r²SCAN run on As dangling-bond centre with one As, one Ga and one In neighbour near the interface of Al2O3 and As-terminated In0.5Ga0.5As(001), 1.4 Å into the In0.5Ga0.5As from interface 2, the lower As-terminated (001) face of In0.5Ga0.5As against Al2O3, total charge 0, reaction: among the atoms of As-Cl + H2O, a step that breaks As-Cl, Al-O, Al-O and O-H and forms As-O, O-H, O-Al, Al-Cl and Al-O (remark: one path at one site in one model; a more direct path may be much lower; an end point may not be fully relaxed; more than one step, with one saddle converged; not checked against measurements) finished: relative energy of the transition structure (zero: neutral passivated defect alone + gaseous H2O) = 1.12 eV